Calculations on the lanthanum zinc silicide LaZn₂Si₂ [I4/mmm, #139] with PBEsol yield a formation energy of -0.48 eV per atom. Calculations on CuSeCl [C2/m, #12] with r2SCAN+rVV10 yield a magnetic moment of 0.00 μB per atom. Calculations on NaSbP₂S₆ [P2₁, #4] with HSE06 yield a computed band gap of 3.04 eV. Calculations on the cesium silver palladium iodide Cs₂AgPdI₅ [Pmm2, #25] with r2SCAN+rVV10 yield a volume of 40.8 Å³ per atom. Calculations on Mg₅Sb₂Te₂ [P3̄m1, #164] with rev-vdW-DF2 yield a magnetic moment of 0.00 μB per atom. With a learned potential, Reuss's bound at 300 K, on a structure that the potential relaxed and DFT didn't, we obtain for the lithium nickel oxide Li₂NiO₃ [C2/m, #12] a Reuss bulk modulus at 300 K by a learned potential of 119.1 GPa. Calculations on NaTe3 [P4/nmm] with r2SCAN+rVV10, for the best-conducting or the mean polarisation yield an energy of the lowest plasmon for the best-conducting or the mean polarisation of 4.19 eV. With PBEsol, we obtain for the calcium nickel copper silicide CaNiCuSi₂ [I4̄m2, #119] a phonon-limited resistivity at 300 K of 12.8 μΩ cm. With r2SCAN, from the optical spectrum, we obtain for CaBiI [Cmcm] a plasma energy of the free electrons of 4.99 eV. With r2SCAN, we obtain for dilithium oxide [Fm3̄m, #225] a harmonic heat capacity at 298 K by r2SCAN, per volume of 3.57 MJ/(m³·K). With r2SCAN+rVV10, we obtain for the rubidium potassium thallium chloride Rb₂KTlCl₄ [R3̄m, #166] a formation energy of -2.00 eV per atom. With r2SCAN+rVV10, we obtain for SrSbH [P4/nmm] a density of 4.59 g/cm³, an energy above competing phases of 97 meV/atom, a cohesive energy of 3.04 eV/atom and a states at Fermi level of 0.18 per eV per atom. With r2SCAN, we obtain for Al₂Si₅P₃ [I4̄m2, #119] a magnetic moment of 0.00 μB per atom. With r2SCAN+rVV10, we obtain for the Pt-Ag compound Pt₂Ag₃ [P6₃/mmc, #194] a highest plasma frequency of any direction of 7.05 eV and a difference between the highest and the lowest plasma frequency of 1.15 eV. Calculations on Hf2ZrSe6 [P-31m] with r2SCAN yield a static dielectric constant of 34.0. Calculations on LiIrBeAl [F-43m] with r2SCAN yield a magnetic moment of 0.00 μB per atom.